First-principles data

* Ti2TaRh in P4/mmm: DFT (PBEsol) c13 138.6 GPa, c33 230.6 GPa, c44 95.65 GPa, polarization-averaged intraband plasma energy 4.850 eV, unscreened plasma energy in the basal plane 5.410 eV, intraband plasma frequency ωp (E ∥ c) 3.468 eV
* YAgSi in P-6m2: DFT (r2SCAN) c13 70.63 GPa, c33 65.52 GPa, c44 52.62 GPa, polarization-averaged intraband plasma energy 4.795 eV, unscreened plasma energy in the basal plane 3.578 eV, intraband plasma frequency ωp (E ∥ c) 6.585 eV
* Mg2Cd4ZnS7 in R3m: DFT (PBEsol) c13 43.23 GPa, c33 102.1 GPa, c44 16.10 GPa, VRH Poisson's ratio 0.361, vL (polycrystal) 4.647 km/s, transverse elastic wave velocity in the polycrystal 2.168 km/s
* zinc germanium nitride in I-42d: DFT (PBEsol) c13 147.1 GPa, c33 257.2 GPa, c44 141.4 GPa, VRH Poisson's ratio 0.273, vL (polycrystal) 7.160 km/s, transverse elastic wave velocity in the polycrystal 4.000 km/s
* YPd2Al in R-3m: DFT (PBEsol) c13 71.09 GPa, c33 103.9 GPa, c44 38.47 GPa, polarization-averaged intraband plasma energy 6.156 eV, unscreened plasma energy in the basal plane 6.853 eV, intraband plasma frequency ωp (E ∥ c) 4.445 eV
* Cs2SrCdBi2 in P-4m2: HSE12 c13 9.53 GPa, c33 22.47 GPa, c44 5.86 GPa, VRH Poisson's ratio 0.269, vL (polycrystal) 2.229 km/s, transverse elastic wave velocity in the polycrystal 1.253 km/s
* AgCuCo2O4 in P-6m2: DFT (PBEsol) c13 133.6 GPa, c33 429.1 GPa, c44 28.73 GPa, VRH Poisson's ratio 0.354, vL (polycrystal) 6.209 km/s, transverse elastic wave velocity in the polycrystal 2.950 km/s
* RbBrCl2 in R-3m: vdW-DF-cx c13 3.66 GPa, c33 37.61 GPa, c44 6.34 GPa, VRH Poisson's ratio 0.262, vL (polycrystal) 2.689 km/s, transverse elastic wave velocity in the polycrystal 1.526 km/s
* BaSiN2 in I-42d: DFT (PBEsol) c13 114.3 GPa, c33 151.9 GPa, c44 40.42 GPa, VRH Poisson's ratio 0.355, vL (polycrystal) 5.944 km/s, transverse elastic wave velocity in the polycrystal 2.818 km/s
* BaNiCu2 in R-3m: DFT (PBEsol) c13 19.93 GPa, c33 106.6 GPa, c44 8.56 GPa, polarization-averaged intraband plasma energy 4.474 eV, unscreened plasma energy in the basal plane 5.051 eV, intraband plasma frequency ωp (E ∥ c) 3.003 eV
* Ti2SbS in R3m: DFT (PBEsol) c13 94.50 GPa, c33 209.5 GPa, c44 94.49 GPa, polarization-averaged intraband plasma energy 4.124 eV, unscreened plasma energy in the basal plane 4.124 eV, intraband plasma frequency ωp (E ∥ c) 4.125 eV
* BeHgZn2Te4 in P-4m2: DFT (PBEsol) c13 40.49 GPa, c33 72.99 GPa, c44 30.08 GPa, VRH Poisson's ratio 0.301, vL (polycrystal) 3.581 km/s, transverse elastic wave velocity in the polycrystal 1.911 km/s
* TiZnGa in P-6m2: hybrid DFT (HSE06) c13 58.47 GPa, c33 220.1 GPa, c44 92.50 GPa, VRH Poisson's ratio 0.213, vL (polycrystal) 5.956 km/s, transverse elastic wave velocity in the polycrystal 3.599 km/s
* BiScO2S in P4mm: DFT (PBEsol) c13 72.78 GPa, c33 121.1 GPa, c44 9.89 GPa, VRH Poisson's ratio 0.375
* LaHBr2 in R3m: rVV10 c13 10.92 GPa, c33 31.25 GPa, c44 7.83 GPa, VRH Poisson's ratio 0.258
* magnesium phosphide in P-3m1: DFT (PBEsol) c13 33.25 GPa, c33 104.0 GPa, c44 33.30 GPa, VRH Poisson's ratio 0.297, vL (polycrystal) 6.701 km/s, transverse elastic wave velocity in the polycrystal 3.603 km/s
* Be2Mg2SeTe3 in R3m: hybrid DFT (HSE06) c13 28.26 GPa, c33 104.8 GPa, c44 15.12 GPa, VRH Poisson's ratio 0.306, vL (polycrystal) 4.311 km/s, transverse elastic wave velocity in the polycrystal 2.278 km/s
* TiNbMoAl in P4mm: DFT (PBEsol) c13 118.5 GPa, c33 222.1 GPa, c44 78.80 GPa, polarization-averaged intraband plasma energy 3.116 eV, unscreened plasma energy in the basal plane 3.256 eV, intraband plasma frequency ωp (E ∥ c) 2.814 eV
* Na2ScGaS4 in I-4: DFT (PBEsol) c13 29.55 GPa, c33 22.93 GPa, c44 12.62 GPa, VRH Poisson's ratio 0.404, vL (polycrystal) 3.786 km/s
* InGaB2N4 in R3m: DFT (PBEsol) c13 112.8 GPa, c33 612.7 GPa, c44 72.95 GPa, VRH Poisson's ratio 0.384, HV (empirical estimate) 8.156 GPa
* Zr4FePd in P4/mmm: DFT (PBEsol) c13 115.2 GPa, c33 160.3 GPa, c44 46.34 GPa, largest local magnetic moment (spin contribution) 0.545 μ_B, VRH Poisson's ratio 0.359, vL (polycrystal) 4.816 km/s
* IrPt2Pd in P4/mmm: DFT (PBEsol) c13 236.7 GPa, c33 360.1 GPa, c44 120.7 GPa, VRH Poisson's ratio 0.350, vL (polycrystal) 4.570 km/s, transverse elastic wave velocity in the polycrystal 2.198 km/s
* LiIn2AsTe2 in I-4m2: LDA+SOC c13 28.11 GPa, c33 45.64 GPa, c44 14.15 GPa, VRH Poisson's ratio 0.327, vL (polycrystal) 3.254 km/s, transverse elastic wave velocity in the polycrystal 1.651 km/s
* Ag2ZnBr4 in I-4: DFT (PBEsol) c13 12.32 GPa, c33 16.93 GPa, c44 6.98 GPa, VRH Poisson's ratio 0.336, vL (polycrystal) 2.165 km/s, transverse elastic wave velocity in the polycrystal 1.077 km/s
* InGaAl4P6 in P3m1: DFT (PBEsol) c13 42.87 GPa, c33 168.6 GPa, c44 34.23 GPa, VRH Poisson's ratio 0.281, HV (empirical estimate) 6.393 GPa, vL (polycrystal) 6.664 km/s
* BaRhCoSb2 in I-4m2: hybrid DFT (HSE06) c13 37.42 GPa, c33 70.09 GPa, c44 37.26 GPa, largest local magnetic moment (spin contribution) 1.952 μ_B, VRH Poisson's ratio 0.254, vL (polycrystal) 3.731 km/s
* AgCu2Al in I4/mmm: DFT (PBEsol) c13 127.5 GPa, c33 170.1 GPa, c44 71.57 GPa, polarization-averaged intraband plasma energy 8.440 eV, unscreened plasma energy in the basal plane 8.715 eV, intraband plasma frequency ωp (E ∥ c) 7.863 eV
* Sn3AsO4F3 in R3: DFT (PBEsol) c13 4.93 GPa, c33 47.96 GPa, c44 14.23 GPa, VRH Poisson's ratio 0.151, vL (polycrystal) 2.430 km/s, transverse elastic wave velocity in the polycrystal 1.558 km/s
* Ru2Co3Ag in P4/mmm: hybrid DFT (HSE06) (remark: doubtful: it relaxed to a cell whose proportions differ from the given one's by over 8%) c13 125.6 GPa, c33 190.1 GPa, c44 69.13 GPa, largest local magnetic moment (spin contribution) 2.277 μ_B, VRH Poisson's ratio 0.320, vL (polycrystal) 4.919 km/s
* InSbSSe2 in P3m1: DFT (LDA) c13 21.04 GPa, c33 49.23 GPa, c44 10.09 GPa, VRH Poisson's ratio 0.311
* CaRuAl2 in P4/mmm: DFT (PBEsol) c13 52.71 GPa, c33 128.8 GPa, c44 69.06 GPa, polarization-averaged intraband plasma energy 3.773 eV, unscreened plasma energy in the basal plane 4.014 eV, intraband plasma frequency ωp (E ∥ c) 3.239 eV
* KLaSSe in R3m: DFT (PBEsol) c13 21.97 GPa, c33 51.97 GPa, c44 21.25 GPa, VRH Poisson's ratio 0.252, vL (polycrystal) 4.068 km/s, transverse elastic wave velocity in the polycrystal 2.341 km/s